We ran HSE06 on Ba2AgIn3Sn4 in C222 and found that its density of states within about 0.4 eV of the Fermi energy is 0.297 states/eV per atom.

When Sc₆PtSeS in P6̄ is calculated with PBEsol, the density of states within about 0.4 eV of the Fermi energy is 1.062 states/eV per atom, the Voigt–Reuss–Hill shear modulus is 39.62 GPa, the aggregate Young's modulus Y (VRH) is 103.6 GPa, the max. Γ phonon freq. (computed cell) is 283.1 cm-1, the ΔE_mix vs. P6̄2m Sc₆PtSe₂ and P6̄2m Sc₆PtS₂ is 1.421 meV atom⁻¹ and the isotropic Poisson ratio (VRH) is 0.307.